{"formula": "AlGa5Zn", "sg": "P4/mmm", "xc": "r²SCAN", "mean Bader basin volume V_Bader of Zn [Å3]": 16.3, "mean Bader basin volume V_Bader of Ga [Å3]": 18.7, "mean Bader basin volume V_Bader of Al [Å3]": 13.7}